Computed values

PBEsol predicts that BaSr2Zn3O6 (space group C2, #5) (at 4.5 GPa) has a computed energy band gap of 2.4 eV.

DD-r2SCANH predicts that wurtzite ZnO (space group P63mc) (+0.8% biaxial strain in the (11-20) plane) has a computed lowest direct band-gap energy E_dir of 2.712 eV. In the lab, unstrained ZnO (wurtzite, P63mc) shows a band gap of 3.2 eV.

rVV10 predicts that low-pressure Mg3BN3 (+0.75% biaxial strain parallel to (0001)) (remark: without LO-TO splitting) has a highest phonon wavenumber at q = 0 (without LO–TO splitting) of 1783 1/cm.

PBEsol gives Sc2RuZn2 (space group I4/mmm, #139) a bulk modulus of 106 GPa.

HISS gives monoclinic Ag2CO3 ([001], [010] shear strain component = +2.25%) (remark: without LO-TO splitting) a highest phonon wavenumber at q = 0 (without LO–TO splitting) of 1617 1/cm.

rVV10 predicts that PtCl3I (space group C2/m, #12) (-2.4% biaxial strain parallel to (001)) has an a-axis length of 10.87 angstrom, a lattice constant b of 7.467 angstrom, a cell length c of 7.980 angstrom, a volumetric mass density of 5.701 g/cm3, an avg. NN distance rNN of 2.449 angstrom and a smallest first-neighbour distance of chlorine of 2.375 angstrom.

HSE06+D3(BJ) predicts that monoclinic As2Se3 (space group P21/c) (-3% uniaxial strain along [001], other dimensions held) has a computed energy band gap of 1.4 eV. As measured, unstrained As2Se3 (P21/c) has a band gap of 1.85 eV.

r2SCAN predicts that HfNbCr4 (space group F-43m, #216) ((110) biaxial strain, ε∥ = +3%, ε⊥ = 0) (remark: without LO-TO splitting) has a highest phonon wavenumber at q = 0 (without LO–TO splitting) of 341 1/cm.

vdW-DF predicts that RhAu (space group I4_1/amd, #141) has a DOS near EF (about ±0.2 eV) of 1.065 states/eV per atom, a Fermi-surface average of vF of 2.939 10⁵ m/s, a spin polarization near the Fermi level of -42.30 % and a highest spin moment of any atom of 0.919 μ_B.

CHGNet 0.3.0 (machine-learned potential) predicts that CdSnS2 (space group C2/m, #12) (+2.4% biaxial strain parallel to (001)) has a min. optical phonon freq. at Γ (imag. as negative) of -111.1 1/cm.

r2SCAN gives CdZnSc4O8 (space group F-43m) (on the lattice of CdZnIn4O8) an avg. NN distance rNN of 2.131 angstrom and a mean distance between the scandium site and the 6 closest atoms of 2.154 angstrom.

PBEsol predicts that Rb2NbSeBrCl4 (space group I4mm, #107) has a directionally averaged hole effective mass (harmonic mean) of 1.718 m_e, a G_Hill of 6.45 GPa, a Hill-averaged Young's modulus of 16.55 GPa, an elastic constant C11 of 25.30 GPa, an elastic constant C12 of 5.74 GPa and an elastic constant C13 of 9.01 GPa.

HSE06 predicts that Ir5Ru (space group P4/mmm) has a DOS near EF (about ±0.2 eV) of 0.702 states/eV per atom.

r2SCAN predicts that La3TaO7 (space group Cmcm, #63) (constrained to the Y3TaO7 lattice) (remark: without LO-TO splitting) has a highest phonon wavenumber at q = 0 (without LO–TO splitting) of 947 1/cm.

rVV10 gives Hf2Ti2SSe7 (space group P3m1, #156) (+1% biaxial strain parallel to (0001)) a V/N of 24 Å^3/atom.

PBEsol gives Ba2AgCuP2 (space group P-6m2) a V/N of 24 Å^3/atom.

optB88-vdW predicts that Sr2ZnIn3 (space group Cm, #8) has a DOS near EF (about ±0.2 eV) of 0.359 states/eV per atom.

PBEsol gives Mg2PbSiSb4 (space group I-4, #82) (+1.6% biaxial strain parallel to (001)) an E_strain of 2.213 meV/atom and a mean in-plane stress σ∥ (positive = tensile) of 0.665 GPa.

PBEsol+U predicts that cubic BaMoO3 (+3.6% biaxial strain parallel to (001)) (remark: without LO-TO splitting) has a highest phonon wavenumber at q = 0 (without LO–TO splitting) of 604 1/cm.

PBEsol predicts that BaTiMnBi2O (space group Pmmm, #47) (remark: doubtful: it relaxed to a cell whose proportions differ from the given one's by over 8%) has a V/N of 23 Å^3/atom.

SevenNet-l3i5 (machine-learned potential) gives Sc2NS (space group R-3m, #166) a G_Hill of 79.63 GPa, a Hill-averaged Young's modulus of 196.2 GPa, an elastic constant C11 of 218.1 GPa, an elastic constant C12 of 59.87 GPa, an elastic constant C13 of 79.02 GPa and an elastic constant C33 of 230.2 GPa.

PBEsol predicts that CsRb3H4Se4 (space group P1) (-3% uniaxial strain along [100], other dimensions held) has a min. optical phonon freq. at Γ (imag. as negative) of 21.59 1/cm, an average high-frequency dielectric constant of 3.266 and a static refractive index n(0) averaged over directions of 1.807.

r2SCAN gives VTl2F4 (space group I4/mmm, #139) a min. optical phonon freq. at Γ (imag. as negative) of 35.15 1/cm.

PET-OMat-S (machine-learned potential) gives In4N2PBi (space group P3m1, #156) a V/N of 23 Å^3/atom.

DD-RSH-CAM+SOC gives Pb3Ta2O8 (space group R-3m, #166) (constrained to the Ba3Ta2O8 lattice) a computed energy band gap of 5.0 eV.

r2SCAN gives KRbMgZn2Se4 (space group Cm, #8) a total (electronic + ionic) dielectric constant of 15.

optB88-vdW predicts that NbMo2Pt (space group Ama2, #40) has a DOS near EF (about ±0.2 eV) of 1.204 states/eV per atom.

HSE06 gives ZnSiO3 (space group P-1, #2) a bulk modulus of 79 GPa. Measurements on ZnSiO3 (high-pressure P21/c clinopyroxene) find a bulk modulus of 68 GPa (high-pressure phase, K0 referred to zero pressure).

r2SCAN gives RuGa3 (space group P4_2/mnm, #136) (remark: without LO-TO splitting) a highest phonon wavenumber at q = 0 (without LO–TO splitting) of 315 1/cm.

mBEEF gives Nb2Re3 (space group C2/m, #12) a V/N of 15 Å^3/atom.

LDA gives CuZnHgBS4 (space group I-4, #82) a V/N of 17 Å^3/atom.

HSE06 gives Cs2AlCl5 (space group P4/mmm, #123) a computed energy band gap of 5.3 eV.